DFT results

r2SCAN+SOC + Boltzmann transport with a constant mean free path run on tungsten nickel phosphide (WNiP) (P-62m), at the r2SCAN equilibrium geometry (remark: the same calculation in r2SCAN missed its lab check) finished: normal Hall coefficient at 295 K (low field along a, negative for n-type conduction) = -4.66 ×10⁻¹⁰ m³/C, RH (ordinary, B → 0, B ∥ c, T = 295 K, negative if electron-like) = -5.21 ×10⁻¹⁰ m³/C, orientation-averaged normal Hall coefficient at 295 K (low field, negative for n-type conduction) = -4.84 ×10⁻¹⁰ m³/C
HSE06 + Boltzmann transport with a constant relaxation time run on CaSn intermetallic (Cmcm), r2SCAN-optimized geometry with lattice parameters c < a < b (remark: the same calculation in r2SCAN missed its lab check on Hall coefficients for a constant mean free path; a component's sign depends on the scattering that is assumed) finished: normal Hall coefficient at 295 K (low field along a, negative for n-type conduction) = -9.12 ×10⁻¹⁰ m³/C, ordinary Hall coefficient R0 at 295 K in a weak field parallel to b (negative for electron-like carriers) = 7.32 ×10⁻¹⁰ m³/C, RH (ordinary, B → 0, B ∥ c, T = 295 K, negative if electron-like) = 0.990 ×10⁻¹⁰ m³/C, orientation-averaged normal Hall coefficient at 295 K (low field, negative for n-type conduction) = -0.269 ×10⁻¹⁰ m³/C
HSE06 + Boltzmann transport with a constant mean free path run on nickel palladium silicide (NiPdSi) (P-62m), at the r2SCAN equilibrium geometry (remark: the same calculation in r2SCAN missed its lab check; the mean Hall coefficient's sign depends on the scattering that is assumed) finished: normal Hall coefficient at 295 K (low field along a, negative for n-type conduction) = 6.81 ×10⁻¹⁰ m³/C, RH (ordinary, B → 0, B ∥ c, T = 295 K, negative if electron-like) = -7.45 ×10⁻¹⁰ m³/C, orientation-averaged normal Hall coefficient at 295 K (low field, negative for n-type conduction) = 2.06 ×10⁻¹⁰ m³/C
r2SCAN+SOC + Boltzmann transport with a constant relaxation time run on Nb7B6C3 (Cmmm), r2SCAN structure, axes a < c < b (remark: the same calculation in r2SCAN missed its lab check on Hall coefficients for a constant mean free path; so anisotropic that a polycrystal's value can lie far from the mean) finished: normal Hall coefficient at 295 K (low field along a, negative for n-type conduction) = -9.78 ×10⁻¹⁰ m³/C, ordinary Hall coefficient R0 at 295 K in a weak field parallel to b (negative for electron-like carriers) = -9.39 ×10⁻¹⁰ m³/C, RH (ordinary, B → 0, B ∥ c, T = 295 K, negative if electron-like) = -5.30 ×10⁻¹⁰ m³/C, orientation-averaged normal Hall coefficient at 295 K (low field, negative for n-type conduction) = -8.16 ×10⁻¹⁰ m³/C
LAK + Boltzmann transport with a constant mean free path run on ScCuGe (P-62m), r2SCAN structure (remark: the same calculation in r2SCAN missed its lab check; the mean Hall coefficient's sign depends on the scattering that is assumed; so anisotropic that a polycrystal's value can lie far from the mean) finished: normal Hall coefficient at 295 K (low field along a, negative for n-type conduction) = -16.5 ×10⁻¹⁰ m³/C, RH (ordinary, B → 0, B ∥ c, T = 295 K, negative if electron-like) = 30.4 ×10⁻¹⁰ m³/C, orientation-averaged normal Hall coefficient at 295 K (low field, negative for n-type conduction) = -0.862 ×10⁻¹⁰ m³/C
RPBE + Boltzmann transport with electron-phonon scattering run on B19 AuCd (Pmma), lattice parameters b < a < c (remark: the same calculation in r2SCAN missed its lab check on Hall coefficients for a constant mean free path; may not be converged) finished: normal Hall coefficient at 295 K (low field along a, negative for n-type conduction) = -0.185 ×10⁻¹⁰ m³/C, ordinary Hall coefficient R0 at 295 K in a weak field parallel to b (negative for electron-like carriers) = -0.144 ×10⁻¹⁰ m³/C, RH (ordinary, B → 0, B ∥ c, T = 295 K, negative if electron-like) = -0.004 ×10⁻¹⁰ m³/C, orientation-averaged normal Hall coefficient at 295 K (low field, negative for n-type conduction) = -0.111 ×10⁻¹⁰ m³/C, phonon-limited Hall mobility at 295 K from direction-averaged transport coefficients = 1.1 cm²/Vs
PBEsol + Boltzmann transport with a constant mean free path run on Rh3Pb2Se2 (R-3m), r2SCAN structure (remark: the same calculation in r2SCAN missed its lab check; the mean Hall coefficient's sign depends on the scattering that is assumed) finished: normal Hall coefficient at 295 K (low field along a, negative for n-type conduction) = -5.60 ×10⁻¹⁰ m³/C, RH (ordinary, B → 0, B ∥ c, T = 295 K, negative if electron-like) = -0.737 ×10⁻¹⁰ m³/C, orientation-averaged normal Hall coefficient at 295 K (low field, negative for n-type conduction) = -3.98 ×10⁻¹⁰ m³/C
r2SCAN + Boltzmann transport with a constant mean free path run on lutetium nickel arsenide (Lu2Ni12As7) (P-6), at the r2SCAN equilibrium geometry (remark: this method missed its lab check; so anisotropic that a polycrystal's value can lie far from the mean) finished: normal Hall coefficient at 295 K (low field along a, negative for n-type conduction) = 5.08 ×10⁻¹⁰ m³/C, RH (ordinary, B → 0, B ∥ c, T = 295 K, negative if electron-like) = 16.2 ×10⁻¹⁰ m³/C, orientation-averaged normal Hall coefficient at 295 K (low field, negative for n-type conduction) = 8.80 ×10⁻¹⁰ m³/C
LAK + Boltzmann transport with a constant mean free path run on Lu3Os intermetallic (Pnma), r2SCAN-optimized geometry with lattice parameters c < a < b (remark: the same calculation in r2SCAN missed its lab check) finished: normal Hall coefficient at 295 K (low field along a, negative for n-type conduction) = -5.88 ×10⁻¹⁰ m³/C, ordinary Hall coefficient R0 at 295 K in a weak field parallel to b (negative for electron-like carriers) = -14.8 ×10⁻¹⁰ m³/C, RH (ordinary, B → 0, B ∥ c, T = 295 K, negative if electron-like) = -3.56 ×10⁻¹⁰ m³/C, orientation-averaged normal Hall coefficient at 295 K (low field, negative for n-type conduction) = -8.09 ×10⁻¹⁰ m³/C
HSE06 + Boltzmann transport with a constant relaxation time run on La2Rh2Cd intermetallic (P4/mbm), at the r2SCAN equilibrium geometry (remark: the same calculation in r2SCAN missed its lab check on Hall coefficients for a constant mean free path) finished: normal Hall coefficient at 295 K (low field along a, negative for n-type conduction) = -2.89 ×10⁻¹⁰ m³/C, RH (ordinary, B → 0, B ∥ c, T = 295 K, negative if electron-like) = -11.4 ×10⁻¹⁰ m³/C, orientation-averaged normal Hall coefficient at 295 K (low field, negative for n-type conduction) = -5.74 ×10⁻¹⁰ m³/C
LAK + Boltzmann transport with a constant relaxation time run on osmium oxide (OsO2) (Pa-3), at the r2SCAN equilibrium geometry (remark: the same calculation in r2SCAN missed its lab check on Hall coefficients for a constant mean free path) finished: weak-field ordinary Hall coefficient at 295 K = 2.20 ×10⁻¹⁰ m³/C
PBEsol + Boltzmann transport with a constant relaxation time run on yttrium nickel boride (Y3Ni7B2) (P63/mmc), at the r2SCAN equilibrium geometry (remark: the same calculation in r2SCAN missed its lab check on Hall coefficients for a constant mean free path) finished: normal Hall coefficient at 295 K (low field along a, negative for n-type conduction) = -4.28 ×10⁻¹⁰ m³/C, RH (ordinary, B → 0, B ∥ c, T = 295 K, negative if electron-like) = -3.15 ×10⁻¹⁰ m³/C, orientation-averaged normal Hall coefficient at 295 K (low field, negative for n-type conduction) = -3.90 ×10⁻¹⁰ m³/C
r2SCAN + Boltzmann transport with a constant mean free path run on La4C5Cl2 (C2/m), r2SCAN structure, axes b < c < a (remark: this method missed its lab check; the bands' parts of the mean Hall coefficient nearly cancel, so unequal scattering could change even its sign) finished: orientation-averaged normal Hall coefficient at 295 K (low field, negative for n-type conduction) = -4.20 ×10⁻¹⁰ m³/C
LAK + Boltzmann transport with a constant mean free path run on Y2Pt intermetallic (Pnma), after r2SCAN structural relaxation, unit cell with b < a < c (remark: the same calculation in r2SCAN missed its lab check; so anisotropic that a polycrystal's value can lie far from the mean) finished: normal Hall coefficient at 295 K (low field along a, negative for n-type conduction) = -1.69 ×10⁻¹⁰ m³/C, ordinary Hall coefficient R0 at 295 K in a weak field parallel to b (negative for electron-like carriers) = -5.71 ×10⁻¹⁰ m³/C, RH (ordinary, B → 0, B ∥ c, T = 295 K, negative if electron-like) = 3.90 ×10⁻¹⁰ m³/C, orientation-averaged normal Hall coefficient at 295 K (low field, negative for n-type conduction) = -1.17 ×10⁻¹⁰ m³/C
HSE06 + Boltzmann transport with a constant mean free path run on La3Sn7 intermetallic (Cmmm), r²SCAN geometry, a < c < b setting (remark: the same calculation in r2SCAN missed its lab check) finished: normal Hall coefficient at 295 K (low field along a, negative for n-type conduction) = 3.91 ×10⁻¹⁰ m³/C, ordinary Hall coefficient R0 at 295 K in a weak field parallel to b (negative for electron-like carriers) = -6.84 ×10⁻¹⁰ m³/C, RH (ordinary, B → 0, B ∥ c, T = 295 K, negative if electron-like) = 10.5 ×10⁻¹⁰ m³/C, orientation-averaged normal Hall coefficient at 295 K (low field, negative for n-type conduction) = 2.54 ×10⁻¹⁰ m³/C
LAK + Boltzmann transport with a constant relaxation time run on LuCuSn intermetallic (P63/mmc), at the r2SCAN equilibrium geometry (remark: the same calculation in r2SCAN missed its lab check on Hall coefficients for a constant mean free path; the mean Hall coefficient's sign depends on the scattering that is assumed) finished: normal Hall coefficient at 295 K (low field along a, negative for n-type conduction) = 2.29 ×10⁻¹⁰ m³/C, RH (ordinary, B → 0, B ∥ c, T = 295 K, negative if electron-like) = 3.95 ×10⁻¹⁰ m³/C, orientation-averaged normal Hall coefficient at 295 K (low field, negative for n-type conduction) = 2.84 ×10⁻¹⁰ m³/C
LAK + Boltzmann transport with a constant relaxation time run on scandium germanide (ScGe) (Cmcm), r2SCAN-optimized geometry with lattice parameters c < a < b (remark: the same calculation in r2SCAN missed its lab check on Hall coefficients for a constant mean free path; so anisotropic that a polycrystal's value can lie far from the mean) finished: normal Hall coefficient at 295 K (low field along a, negative for n-type conduction) = -0.559 ×10⁻¹⁰ m³/C, ordinary Hall coefficient R0 at 295 K in a weak field parallel to b (negative for electron-like carriers) = 4.51 ×10⁻¹⁰ m³/C, RH (ordinary, B → 0, B ∥ c, T = 295 K, negative if electron-like) = 10.3 ×10⁻¹⁰ m³/C, orientation-averaged normal Hall coefficient at 295 K (low field, negative for n-type conduction) = 4.76 ×10⁻¹⁰ m³/C
r2SCAN+SOC + Boltzmann transport with a constant relaxation time run on ScPtZn intermetallic (Cmcm), r²SCAN geometry, a < c < b setting (remark: the same calculation in r2SCAN missed its lab check on Hall coefficients for a constant mean free path; a component's sign depends on the scattering that is assumed) finished: normal Hall coefficient at 295 K (low field along a, negative for n-type conduction) = 0.044 ×10⁻¹⁰ m³/C, ordinary Hall coefficient R0 at 295 K in a weak field parallel to b (negative for electron-like carriers) = 0.170 ×10⁻¹⁰ m³/C, RH (ordinary, B → 0, B ∥ c, T = 295 K, negative if electron-like) = -1.69 ×10⁻¹⁰ m³/C, orientation-averaged normal Hall coefficient at 295 K (low field, negative for n-type conduction) = -0.490 ×10⁻¹⁰ m³/C
LAK + Boltzmann transport with a constant relaxation time run on Li2AgSn2 intermetallic (I41/amd), at the r2SCAN equilibrium geometry (remark: the same calculation in r2SCAN missed its lab check on Hall coefficients for a constant mean free path) finished: normal Hall coefficient at 295 K (low field along a, negative for n-type conduction) = 4.84 ×10⁻¹⁰ m³/C, RH (ordinary, B → 0, B ∥ c, T = 295 K, negative if electron-like) = 3.27 ×10⁻¹⁰ m³/C, orientation-averaged normal Hall coefficient at 295 K (low field, negative for n-type conduction) = 4.32 ×10⁻¹⁰ m³/C
HSE06 + Boltzmann transport with a constant relaxation time run on MgZr2 intermetallic (R-3m), at the r2SCAN equilibrium geometry (remark: the same calculation in r2SCAN missed its lab check on Hall coefficients for a constant mean free path; the mean Hall coefficient's sign depends on the scattering that is assumed; so anisotropic that a polycrystal's value can lie far from the mean) finished: normal Hall coefficient at 295 K (low field along a, negative for n-type conduction) = -6.90 ×10⁻¹⁰ m³/C, RH (ordinary, B → 0, B ∥ c, T = 295 K, negative if electron-like) = -5.03 ×10⁻¹⁰ m³/C, orientation-averaged normal Hall coefficient at 295 K (low field, negative for n-type conduction) = -6.28 ×10⁻¹⁰ m³/C
r2SCAN+SOC + Boltzmann transport with a constant mean free path run on titanium palladium silicide (TiPdSi) (Pnma), after r2SCAN structural relaxation, unit cell with b < a < c (remark: the same calculation in r2SCAN missed its lab check; a component's sign depends on the scattering that is assumed) finished: normal Hall coefficient at 295 K (low field along a, negative for n-type conduction) = 10.8 ×10⁻¹⁰ m³/C, ordinary Hall coefficient R0 at 295 K in a weak field parallel to b (negative for electron-like carriers) = 98.9 ×10⁻¹⁰ m³/C, RH (ordinary, B → 0, B ∥ c, T = 295 K, negative if electron-like) = 38.4 ×10⁻¹⁰ m³/C, orientation-averaged normal Hall coefficient at 295 K (low field, negative for n-type conduction) = 49.4 ×10⁻¹⁰ m³/C
PBEsol + Boltzmann transport with a constant mean free path run on ZrNiAl-type LaPtSn, at the r2SCAN equilibrium geometry (remark: the same calculation in r2SCAN missed its lab check; the mean Hall coefficient's sign depends on the scattering that is assumed; so anisotropic that a polycrystal's value can lie far from the mean) finished: normal Hall coefficient at 295 K (low field along a, negative for n-type conduction) = -1.05 ×10⁻¹⁰ m³/C, RH (ordinary, B → 0, B ∥ c, T = 295 K, negative if electron-like) = -20.7 ×10⁻¹⁰ m³/C, orientation-averaged normal Hall coefficient at 295 K (low field, negative for n-type conduction) = -7.59 ×10⁻¹⁰ m³/C
PBEsol + Boltzmann transport with a constant relaxation time run on palladium zinc phosphide (Pd5ZnP) (P4/mmm), at the r2SCAN equilibrium geometry (remark: the same calculation in r2SCAN missed its lab check on Hall coefficients for a constant mean free path) finished: normal Hall coefficient at 295 K (low field along a, negative for n-type conduction) = 1.52 ×10⁻¹⁰ m³/C, RH (ordinary, B → 0, B ∥ c, T = 295 K, negative if electron-like) = -2.12 ×10⁻¹⁰ m³/C, orientation-averaged normal Hall coefficient at 295 K (low field, negative for n-type conduction) = 0.310 ×10⁻¹⁰ m³/C
r2SCAN+SOC + Boltzmann transport with a constant relaxation time run on Li2AgPb intermetallic (F-43m), at the r2SCAN equilibrium geometry (remark: the same calculation in r2SCAN missed its lab check on Hall coefficients for a constant mean free path) finished: weak-field ordinary Hall coefficient at 295 K = 2.21 ×10⁻¹⁰ m³/C
PBEsol + Boltzmann transport with a constant relaxation time run on Cu4Al intermetallic (P213), at the r2SCAN equilibrium geometry (remark: the same calculation in r2SCAN missed its lab check on Hall coefficients for a constant mean free path; the mean Hall coefficient's sign depends on the scattering that is assumed) finished: weak-field ordinary Hall coefficient at 295 K = -1.59 ×10⁻¹⁰ m³/C
r2SCAN+SOC + Boltzmann transport with a constant mean free path run on YCu2Sn2 (P4/nmm), r2SCAN structure (remark: the same calculation in r2SCAN missed its lab check) finished: normal Hall coefficient at 295 K (low field along a, negative for n-type conduction) = 2.31 ×10⁻¹⁰ m³/C, RH (ordinary, B → 0, B ∥ c, T = 295 K, negative if electron-like) = 2.49 ×10⁻¹⁰ m³/C, orientation-averaged normal Hall coefficient at 295 K (low field, negative for n-type conduction) = 2.37 ×10⁻¹⁰ m³/C
LAK + Boltzmann transport with a constant mean free path run on TiP2 (Pnma), r2SCAN structure, axes b < a < c (remark: the same calculation in r2SCAN missed its lab check; so anisotropic that a polycrystal's value can lie far from the mean) finished: normal Hall coefficient at 295 K (low field along a, negative for n-type conduction) = 1.43 ×10⁻¹⁰ m³/C, ordinary Hall coefficient R0 at 295 K in a weak field parallel to b (negative for electron-like carriers) = -24.0 ×10⁻¹⁰ m³/C, RH (ordinary, B → 0, B ∥ c, T = 295 K, negative if electron-like) = -14.6 ×10⁻¹⁰ m³/C, orientation-averaged normal Hall coefficient at 295 K (low field, negative for n-type conduction) = -12.4 ×10⁻¹⁰ m³/C
PBEsol + Boltzmann transport with a constant relaxation time run on CaPd3O4 (Pm-3n), r2SCAN structure (remark: the same calculation in r2SCAN missed its lab check on Hall coefficients for a constant mean free path; it has a gap, or nearly one, in some functional, so may be no metal) finished: weak-field ordinary Hall coefficient at 295 K = 23.4 ×10⁻¹⁰ m³/C
LAK + Boltzmann transport with a constant relaxation time run on MgAl2 intermetallic (I41/amd), at the r2SCAN equilibrium geometry (remark: the same calculation in r2SCAN missed its lab check on Hall coefficients for a constant mean free path) finished: normal Hall coefficient at 295 K (low field along a, negative for n-type conduction) = 0.064 ×10⁻¹⁰ m³/C, RH (ordinary, B → 0, B ∥ c, T = 295 K, negative if electron-like) = -0.091 ×10⁻¹⁰ m³/C, orientation-averaged normal Hall coefficient at 295 K (low field, negative for n-type conduction) = 0.012 ×10⁻¹⁰ m³/C
LAK + Boltzmann transport with a constant relaxation time run on La2PBr2 (P-3m1), at the r2SCAN equilibrium geometry (remark: the same calculation in r2SCAN missed its lab check on Hall coefficients for a constant mean free path; without dispersion, so weakly bound layers or chains may lie too far apart; so anisotropic that a polycrystal's value can lie far from the mean; numerically unsure, as it hardly conducts in one direction) finished: normal Hall coefficient at 295 K (low field along a, negative for n-type conduction) = -8.61 ×10⁻¹⁰ m³/C, RH (ordinary, B → 0, B ∥ c, T = 295 K, negative if electron-like) = -7.61 ×10⁻¹⁰ m³/C, orientation-averaged normal Hall coefficient at 295 K (low field, negative for n-type conduction) = -8.27 ×10⁻¹⁰ m³/C
r2SCAN + Boltzmann transport with a constant mean free path run on AuCu3-type YPt3, at the r2SCAN equilibrium geometry (remark: this method missed its lab check) finished: weak-field ordinary Hall coefficient at 295 K = 3.05 ×10⁻¹⁰ m³/C
r2SCAN+SOC + Boltzmann transport with a constant mean free path run on antiperovskite Sc3InN (Pm-3m), at the r2SCAN equilibrium geometry (remark: the same calculation in r2SCAN missed its lab check) finished: weak-field ordinary Hall coefficient at 295 K = -3.95 ×10⁻¹⁰ m³/C